First-principles data

PET-MAD-S 1.6+D3(BJ) (machine-learned potential) gives Sn2GeSiO8 (space group Cmmm) a bulk elastic modulus of 242 GPa.
PET-MAD-S 1.6 (machine-learned potential) predicts that Ba2SrSb2 (space group P-3m1) has a bulk elastic modulus of 29 GPa.
rVV10 gives ZrPt2Se3Te3 (space group P3m1) a bulk elastic modulus of 46 GPa.
DFT (PBEsol) predicts that Rb2CdCl2Br2 (space group I4/mmm) has a bulk elastic modulus of 20 GPa.
PET-OMAD-S (machine-learned potential) predicts that LiGaSTe (space group I2_12_12_1) has a bulk elastic modulus of 35 GPa.
SevenNet-l3i5 (machine-learned potential) gives Mg4NiZn3 (space group P4/mmm) (remark: doubtful: it relaxed to a cell whose proportions differ from the given one's by over 8%) a bulk elastic modulus of 56 GPa.
MACE-MPA-0 (machine-learned potential) predicts that ordered InP0.75Sb0.25 (space group P3m1) has a bulk elastic modulus of 56 GPa.
MACE-MPA-0 (machine-learned potential) predicts that ZrNbMoN3 (space group P6_322) has a bulk elastic modulus of 327 GPa.
HSE06 hybrid DFT gives TiPtZn (space group Cmcm) a bulk elastic modulus of 173 GPa.
PET-OMat-S (machine-learned potential) predicts that TiMo2CN2 (space group P3m1) has a bulk elastic modulus of 302 GPa.
DFT (PBEsol) predicts that CaSnAs2O8 (space group C2/m) has a bulk elastic modulus of 59 GPa.
SevenNet-0+D3(BJ) (machine-learned potential) predicts that Be3MgS3Se (space group P3m1) has a bulk elastic modulus of 74 GPa.
DFT (PBEsol) gives Sr2CaI6 (space group P-62m) a bulk elastic modulus of 30 GPa.
DFT (PBEsol) gives InGa3As3Sb (space group P3m1) a bulk elastic modulus of 59 GPa.
DFT (PBEsol) predicts that Sc3Pt2Mg (space group P4/mmm) has a bulk elastic modulus of 90 GPa.
PET-OMat-S (machine-learned potential) predicts that PtNi2Co3 (space group P4/mmm) has a bulk elastic modulus of 162 GPa.
DFT (PBEsol) gives Y3LuZr2P6 (space group Amm2) (remark: doubtful: it relaxed to a cell whose proportions differ from the given one's by over 8%) a bulk elastic modulus of 110 GPa.
PET-OMat-S (machine-learned potential) gives Ca2NiPt3 (space group R-3m) a bulk elastic modulus of 120 GPa.
PET-OMat-S+D3(BJ) (machine-learned potential) gives Al4P2AsSb (space group Amm2) a bulk elastic modulus of 73 GPa.
DFT (PBEsol) gives TiTaW4 (space group Cmmm) a bulk elastic modulus of 257 GPa.
PET-OMAD-S (machine-learned potential) gives Pb7S5Se2 (space group R-3m) a bulk elastic modulus of 52 GPa.
PET-MAD-S 1.6 (machine-learned potential) gives ScTaAl4 (space group F-43m) a bulk elastic modulus of 129 GPa.
DFT (PBEsol) gives Sc2Ga2AlN5 (space group R3m) a bulk elastic modulus of 227 GPa.
DFT (PBEsol) gives CsRbCaF4 (space group I4mm) a bulk elastic modulus of 38 GPa.
DFT (PBEsol) gives PdAuCu (space group I4mm) a bulk elastic modulus of 183 GPa.
DFT (PBEsol) predicts that Y2ScInO (space group P4/mmm) has a bulk elastic modulus of 94 GPa.
DFT (PBEsol) gives MgY2SiN4 (space group I-42m) a bulk elastic modulus of 122 GPa.
GAM predicts that KInSi (space group P-6m2) has a bulk elastic modulus of 26 GPa.
r2SCAN meta-GGA gives Hf4CN3 (space group Pmmm) a bulk elastic modulus of 280 GPa.
DFT (PBEsol) predicts that RbFeO3 (space group R-3m) has a bulk elastic modulus of 64 GPa.
PET-OMat-S (machine-learned potential) predicts that η-Ti3N2 (space group R-3m) has a bulk elastic modulus of 190 GPa.
HSE06 hybrid DFT gives HfNb (space group P2_1/m) a bulk elastic modulus of 129 GPa.